1. hexagonal wurtzite Zn0.67Mg0.33O(0001) slab between the Al-terminated (001) surfaces of two RuAl electrodes shorted together, 8 cation planes thick, ordered alloy with zigzag chains of the rarer cation, CsCl-type RuAl strained to fit the film, abrupt single-domain model, planes counted from the interface that the polarization points away from: r2SCAN+rVV10 (remark: not checked against measurements; the electrode is strained by up to 5.9%) out-of-plane polar cation-anion offset in cation plane 7 0.56 Å, out-of-plane polar cation-anion offset in cation plane 8 0.58 Å
2. cubic zinc-blende AlN with 2.08% of the cations substituted by Li and 4.17% by Si, stress-free, one quasi-random Al45Si2LiN48 cell: GGA-PBEsol (remark: not checked against measurements) lattice constant a 4.371 Å